Computed values

DFT-PBEsol gives Au$_{2}$Nb$_{3}$ (I4/mmm) an incompressibility of 196 GPa.
PET-OMAD-S (machine-learned potential) gives Nb$_{2}$Rh$_{2}$SbTl (I$\bar{4}$2d) (remark: without LO-TO splitting) a highest Γ-point phonon frequency of 237 cm^-1.
SevenNet-0 (machine-learned potential) gives SrIrCo (Imma) an E$_{f}$ of 0.00 eV/atom.
rVV10 predicts that HfMoN$_{6}$Zr$_{4}$ (Pm) has a density of states within about 0.4 eV of the Fermi energy of 0.334 states/eV per atom.